Within DFT-r2SCAN, the (112̄0) facet of Na₅HCl₄ [R3̄m] (3.9 Å thick film) is found to have a calculated smallest direct gap of 3.949 eV.